Simulation summary

| Crystal | Space group | System | Functional | Ionization potential (IP) [eV] |
|---|---|---|---|---|
| K4(H6TeO6)(P4O12)·2H2O | C2/c | (001) surface, ending in H over O, KHO (out of KH2O3) and OP, from the bulk band edges | HSE06 hybrid DFT | 8.05 |